DFT results

Cu3AgSb4 [Cm] / r2SCAN-L / calculated band gap 0.0 eV
Zr2PtNiGe4 [Pm] / DFT (PBEsol) / calculated band gap 0.0 eV
Ni2Al5, (001) slab, ~10 Å thick, outermost Al replaced by Ga / hybrid DFT (HSE06) / calculated band gap 0.0 eV
Mn3Sn [P63/mmc], (10-10) surface, 9.3 Å film / DFT (PBEsol) (remark: doubtful) / calculated band gap 0.0 eV
Ru4Ag2Cu5Ni [Cm] / hybrid DFT (HSE06) / calculated band gap 0.0 eV
Cr3N2, (0001) slab, around 7 Å in thickness / DFT (PBEsol) / calculated band gap 0.0 eV
Mg2Ga2S5 [P-3m1] / HISS / calculated band gap 3.0 eV
InGeS3 [C2/m] / rVV10 / calculated band gap 0.5 eV
BaGa3 (10-11) surface [P6_3/mmc], 3.6 Å thick layer / HISS+SOC / calculated band gap 0.5 eV
FrNbF6 [R-3], (11-20) surface, 4.1 Å film / hybrid DFT (HSE06) / calculated band gap 7.6 eV
Ga3Al2N3As2 [Cm] / DFT (r2SCAN) / calculated band gap 0.0 eV
Si2OSe3 [C2/m] / DFT (LDA) / calculated band gap 2.0 eV